## tetragonal CeCl6NaPu (P42nm)
r2SCAN+U results
other spins edge below the valence band top: 4.48 eV
other spins edge above the conduction band bottom: 1.23 eV

## Sr3YFe2O8 (Cm)
r2SCAN+U results
other spins edge below the valence band top: 0.75 eV
other spins edge above the conduction band bottom: 0.74 eV

## Rb2LiVCl6 (C2/m)
r2SCAN+U results
other spins edge below the valence band top: 0.81 eV
other spins edge above the conduction band bottom: 1.20 eV

## C26H36CoN2O14 (P-1)
r2SCAN+rVV10 results
other spins edge below the valence band top: 0.83 eV
other spins edge above the conduction band bottom: 0.44 eV

## tetragonal CeF8Na2Y (I-4m2)
r2SCAN+U results
other spins edge below the valence band top: 4.37 eV
other spins edge above the conduction band bottom: 0.87 eV

## tetragonal Ce2O2Po (I4/mmm)
DFT (r2SCAN) results
other spins edge below the valence band top: 1.10 eV
other spins edge above the conduction band bottom: 0.61 eV

## triclinic C22H42N4NiO6 (P-1)
r2SCAN+rVV10 results
other spins edge below the valence band top: 0.89 eV
other spins edge above the conduction band bottom: 1.07 eV

## triclinic Cl8Ge2KV (P-1)
r2SCAN+U+rVV10 results
other spins edge below the valence band top: 0.45 eV
other spins edge above the conduction band bottom: 1.20 eV